Simulation summary

InGaZnO<sub>4</sub> with an amorphous structure, O atom (neighbours Ga at 1.84 Å (which has 4 O), In at 2.11 Å (5 O), In at 2.14 Å (5 O)), pristine structure from quench run 3, 1 eV line broadening, absolute energy scale set by the measured peak of ZnO | LAK with a full core hole on r²SCAN geometries (remark: not checked against measurements; a learned potential made the glass) | O K-edge absorption intensity at the top of peak 1 of 3 (as a cross section) 0.68 Mb | cross section at the 2nd of 3 maxima in the O K-edge NEXAFS 0.86 Mb | O K-edge absorption cross section at the 3rd of 3 peaks 0.47 Mb